crystal & functional & result \\
\hline
insertion channel of the gas-phase SiF$_2$ + WOF$_4$ reaction leading to WO(SiF$_3$)F$_3$ & ωB97X-D3(BJ) & distance between the W and F atoms of the reacting bond in the first reactant 1.85 angstrom; Mayer bond order of the first reactant's reacting tungsten–fluorine bond 1.02; atomic charge of W in the first reactant from Hirshfeld population analysis 1.01 e \\
reaction of WF$_6$ with PH$_3$ to form W(PH$_2$)F$_5$ and HF in the gas phase & ωB97X-D3(BJ) & distance between the W and F atoms of the reacting bond in the first reactant 1.84 angstrom; Mayer bond order of the first reactant's reacting tungsten–fluorine bond 1.09; atomic charge of W in the first reactant from Hirshfeld population analysis 0.99 e; H–P interatomic distance for the bond undergoing reaction in the second reactant 1.42 angstrom; H–P Mayer bond order in the second reactant (reacting bond) 0.98 \\